1. CuAu-I ordered As$_2$GaIn, Zn$_\text{Ga}$–S$_\text{As}$ complex, In and Ga in alternate (001) planes (the real alloy is mostly random), charge 0, atom: S with 1 Ga at 2.45 Å, 1 Zn at 2.58 Å and 2 In at 2.62 Å, part of the defect: r2SCAN ΔSCF (remark: such values missed their lab check, which had only other elements; one k-point can split like atoms by about 0.3 eV) ΔE$_B$(S 2p) relative to S_As (q = +1) -0.36 eV, initial-state term of ΔE$_B$(S 2p) (reference: S on the As site, defect charge +1) -0.42 eV, final-state component of the S 2p CLS (vs. S_As with q = +1) 0.06 eV
2. amorphous SiO2 on monolayer MoS2, S atom (bonded to 3 Mo at 2.36 to 2.37 Å; 0.7 Å from the defect's centre; 1.7 Å into the monolayer MoS2 from the interface) at an S vacancy (charge -1; spin moment 1 μB; 1.5 Å into the monolayer MoS2 from the interface) in a stack: HSE06 ΔSCF on HSE06+D3(BJ) geometries (remark: atoms' shifts narrowly missed their lab check; one small model of the interface; the mean of any spin-split line; includes a wider rearrangement of the stack; atoms move off their sites) S 2p CLS vs. the same atom with the defect absent -0.40 eV